Bi2 Br1 I5 (space group Cm, no. 8) by PBE+D3(BJ) => hole effective mass mh* harmonically averaged over directions 1.213 mₑ, arithmetic mean of the Voigt and Reuss shear moduli 5.78 GPa, Young's modulus (Voigt–Reuss–Hill average) 14.69 GPa, polycrystalline Poisson's ratio ν (Hill average) 0.270
Mo1 S4 Se1 Te3 W3 (space group Pm, no. 6) by rev-vdW-DF2 => hole effective mass mh* harmonically averaged over directions 1.243 mₑ, mixing energy relative to W3MoS4Se4 and W3MoS4Te4 in the Pm structure -8.488 meV atom⁻¹
Pb8 S1 Se6 Te1 (space group P2/m, no. 10) by PBE (remark: doubtful) => hole effective mass mh* harmonically averaged over directions 0.121 mₑ
Ba2 O6 Pb1 Sn1 (space group I4/m, no. 87) by PBEsol => hole effective mass mh* harmonically averaged over directions 1.387 mₑ, maximum phonon frequency at Γ (simulation cell) 663.9 cm⁻¹
Ge1 N4 O2 Si3 (space group P1, no. 1) by SCAN (remark: doubtful) => hole effective mass mh* harmonically averaged over directions 2.819 mₑ
Bi3 Sb1 Te6 (space group Pm, no. 6) by rev-vdW-DF2 (remark: doubtful: the gap is so narrow that the bands may be inverted) => hole effective mass mh* harmonically averaged over directions 0.069 mₑ
Al1 Ga3 P4 (space group Amm2, no. 38) by LDA => hole effective mass mh* harmonically averaged over directions 0.229 mₑ
SnO, sheet by PBEsol (remark: doubtful) => hole effective mass mh* harmonically averaged over directions 2.680 mₑ
Ge1 Se2 Sn1 (space group P21/m, no. 11), sheet, 3L by SCAN => hole effective mass mh* harmonically averaged over directions 0.253 mₑ
Hf1 S1 Se1 (space group C2/m, no. 12), sheet, 1L by LDA => hole effective mass mh* harmonically averaged over directions 0.179 mₑ
MgZnCd2O4 (space group Amm2) by LDA => hole effective mass mh* harmonically averaged over directions 0.255 mₑ
CsPbBr2Cl (space group P4/mmm) by LDA => hole effective mass mh* harmonically averaged over directions 0.118 mₑ, arithmetic mean of the Voigt and Reuss shear moduli 9.75 GPa, Young's modulus (Voigt–Reuss–Hill average) 26.10 GPa, maximum phonon frequency at Γ (simulation cell) 152.6 cm⁻¹, polycrystalline Poisson's ratio ν (Hill average) 0.338, longitudinal sound velocity vl (polycrystalline) 2.882 km s⁻¹
Cd1 Mg3 O4 (space group P-43m, no. 215) by r²SCAN => hole effective mass mh* harmonically averaged over directions 1.520 mₑ
As1 C2 Mn2 Na6 O14 P1 (space group Pm, no. 6) by PBE => hole effective mass mh* harmonically averaged over directions 3.005 mₑ, largest single-site spin moment (m_max) 4.851 μ_B
Ca3 N4 Sr1 Zn2 (space group Amm2, no. 38) by r²SCAN (remark: doubtful) => hole effective mass mh* harmonically averaged over directions 0.802 mₑ
Cu3VSe3S (space group R3m) by PBEsol => hole effective mass mh* harmonically averaged over directions 0.601 mₑ